{"compound": "HfMoSi", "space_group": "P-62m", "system": "on the lattice of TaMoSi", "method": "HISS", "density of states within about 0.2 eV of the Fermi level [states/eV per atom]": 0.554}
{"compound": "Sr2PtZn", "space_group": "R3m", "method": "r2SCAN", "density of states within about 0.2 eV of the Fermi level [states/eV per atom]": 0.548, "mean Fermi velocity [10⁵ m/s]": 5.264}
{"compound": "Mg-Cu-Pd compound Mg6Cu2Pd", "space_group": "P-3m1", "method": "r2SCAN", "density of states within about 0.2 eV of the Fermi level [states/eV per atom]": 0.292}
{"compound": "GaAl3AsBi3", "space_group": "P3m1", "system": "at the lattice parameters of GaAl3AsSb3", "method": "r2SCAN", "density of states within about 0.2 eV of the Fermi level [states/eV per atom]": 0.047}
{"compound": "W-Pt-In compound WPt2In", "space_group": "P4/mmm", "method": "PBEsol", "density of states within about 0.2 eV of the Fermi level [states/eV per atom]": 0.621, "shear modulus (Hill average) [GPa]": 49.63, "Young's modulus (Hill average) [GPa]": 137.9, "elastic constant C11 [GPa]": 298.0, "elastic constant C12 [GPa]": 154.1, "elastic constant C13 [GPa]": 169.7}
{"compound": "V-Mo compound VMo3", "space_group": "Immm", "method": "r2SCAN", "density of states within about 0.2 eV of the Fermi level [states/eV per atom]": 0.474, "mean Fermi velocity [10⁵ m/s]": 6.881, "Drude plasma energy (mean over directions) [eV]": 7.244, "resistivity times mean free path, ρλ (mean over directions) [10⁻¹⁶ Ω m²]": 7.883}
{"compound": "Sr-Ba-Al compound Sr2BaAl", "space_group": "P4mm", "system": "at the lattice parameters of Sr2CaAl", "method": "HSE06", "density of states within about 0.2 eV of the Fermi level [states/eV per atom]": 0.593, "mean Fermi velocity [10⁵ m/s]": 3.324}
{"compound": "V-Mn-Ga compound VMnGa", "space_group": "I4mm", "system": "+1.5% [001] uniaxial strain, lateral dimensions fixed", "method": "PBEsol", "density of states within about 0.2 eV of the Fermi level [states/eV per atom]": 1.051, "mean Fermi velocity [10⁵ m/s]": 2.077, "energy relative to the unstrained cell [meV/atom]": 2.389, "uniaxial stress, positive in tension [GPa]": 4.034}
{"compound": "Au-Ag-Sn compound Au2AgSn2", "space_group": "P-3m1", "method": "SOGGA", "density of states within about 0.2 eV of the Fermi level [states/eV per atom]": 0.339}
{"compound": "NbRuAl", "space_group": "P-6m2", "method": "HSE06", "density of states within about 0.2 eV of the Fermi level [states/eV per atom]": 0.622, "mean Fermi velocity [10⁵ m/s]": 5.307, "elastic constant C11 [GPa]": 320.7, "elastic constant C12 [GPa]": 222.0, "elastic constant C13 [GPa]": 115.3, "elastic constant C33 [GPa]": 324.1}
{"compound": "gold indium tin antimonide Au2In2SnSb", "space_group": "R3m", "method": "r2SCAN-L", "density of states within about 0.2 eV of the Fermi level [states/eV per atom]": 0.367}
{"compound": "ordered Hf0.5Ti0.5Mo", "space_group": "P4/mmm", "method": "PBEsol", "density of states within about 0.2 eV of the Fermi level [states/eV per atom]": 1.615, "mean Fermi velocity [10⁵ m/s]": 3.882, "Drude plasma energy (mean over directions) [eV]": 7.448, "Drude plasma energy (in the basal plane) [eV]": 7.490, "Drude plasma energy (along c) [eV]": 7.361, "resistivity times mean free path, ρλ (mean over directions) [10⁻¹⁶ Ω m²]": 4.387}
{"compound": "TiMnTe4", "space_group": "P-3m1", "system": "at 2 GPa", "method": "LDA", "density of states within about 0.2 eV of the Fermi level [states/eV per atom]": 0.645, "spin polarisation near the Fermi level [%]": -29.89, "largest spin moment on one atom [μB]": 2.739}
{"compound": "Mo-Pt compound MoPt2", "space_group": "Immm", "method": "WC", "density of states within about 0.2 eV of the Fermi level [states/eV per atom]": 0.637, "mean Fermi velocity [10⁵ m/s]": 5.138}
{"compound": "ordered In0.5Ga0.5Sb0.75As0.25", "space_group": "P3m1", "method": "OFR2", "density of states within about 0.2 eV of the Fermi level [states/eV per atom]": 0.068}
{"compound": "Nb-Ni-Pt compound NbNiPt2", "space_group": "Pmmn", "method": "optB86b-vdW", "density of states within about 0.2 eV of the Fermi level [states/eV per atom]": 0.536}
{"compound": "Hf5Hg", "space_group": "P4/mmm", "method": "TM", "density of states within about 0.2 eV of the Fermi level [states/eV per atom]": 1.123}
{"compound": "Ba-Hg-Ga compound Ba2Hg3Ga", "space_group": "Pmm2", "system": "at the lattice parameters of Ba2Ag3Ga", "method": "BEEF-vdW", "remark": "doubtful", "density of states within about 0.2 eV of the Fermi level [states/eV per atom]": 0.742}
{"compound": "Co-Cu-Sn compound CoCu2Sn2", "space_group": "P3m1", "system": "pressure: 16 GPa", "method": "HISS", "density of states within about 0.2 eV of the Fermi level [states/eV per atom]": 0.263}
{"compound": "V-W-Ir-Au compound VWIrAu", "space_group": "Pmmm", "method": "HSE12", "density of states within about 0.2 eV of the Fermi level [states/eV per atom]": 0.310, "mean Fermi velocity [10⁵ m/s]": 6.831}
{"compound": "Ru-Cu-Al compound RuCu4Al5", "space_group": "P4/mmm", "method": "HSE12", "density of states within about 0.2 eV of the Fermi level [states/eV per atom]": 0.171}
{"compound": "ordered Sc2P0.5As0.5Bi", "space_group": "P2/m", "system": "pressure: 0.5 GPa", "method": "PBEsol", "density of states within about 0.2 eV of the Fermi level [states/eV per atom]": 0.386}
{"compound": "Ta-Cr compound Ta3Cr2", "space_group": "I4/mmm", "method": "HSE06", "density of states within about 0.2 eV of the Fermi level [states/eV per atom]": 0.909}
{"compound": "ordered In0.5Ga0.5As0.5Sb0.5", "space_group": "P4mm", "system": "(001)-plane biaxial strain: +0.75%", "method": "HISS+SOC", "density of states within about 0.2 eV of the Fermi level [states/eV per atom]": 0.288, "mean Fermi velocity [10⁵ m/s]": 9.526, "energy relative to the unstrained cell [meV/atom]": 0.945, "mean in-plane stress, positive in tension [GPa]": 0.797}